First-principles data

## ordered WS0.5Se1.5 (P3m1)
optB88-vdW results
cell volume per atom: 20.7 Å³/atom

## Nb2Cd3Bi4 (P-43m)
MACE-MPA-0 (machine-learned potential) results
cell volume per atom: 31.8 Å³/atom